We ran HSE06 on interstitial O near the a-Al₂O₃/a-InGa₃Zn₂O₈ interface (4.4 Å into the amorphous InGa3Zn2O8 from interface 1, bonded to 1 In + 2 O at charge +2, bonded to 1 Ga + 1 In + 1 Zn at charge -2) (remark: one site in one model; shallow levels aren't counted; the defect moves or rebonds away from this site; its depth differs with its charge) and found that its stable charge state q at E_F = E_V (amorphous InGa₃Zn₂O₈) is 2 e and its defect charge state with the Fermi level at the conduction band edge of amorphous InGa₃Zn₂O₈ is -2 e.

When zinc on the hafnium site near the interface of a-HfO₂ on a-InGa₃Zn₂O₈ (1.7 Å into the amorphous HfO2 from interface 1, at a site bonded to 6 O) is calculated with HISS (remark: one site in one model; shallow levels aren't counted), the stable charge state q at E_F = E_V (amorphous InGa₃Zn₂O₈) is 0.00 e and the defect charge state with the Fermi level at the conduction band edge of amorphous InGa₃Zn₂O₈ is -2 e.